Computed values

Calculations on the band of the bend of GeH bonded to Ge and two Si (2 modes per cell) at the reacting site after the step SiH2Cl2(g) → SiHCl2* + H* (at two bonded surface atoms (bare Ge and bare Ge)) on Si(110) covered with hydrogen except at the reacting site (1.3 nm² cell) with r²SCAN+rVV10 (remark: the product may have lower forms) yield a position of the band's lowest-lying mode in the harmonic approximation of 579 cm⁻¹ and an upper end of the band's harmonic frequency range of 588 cm⁻¹.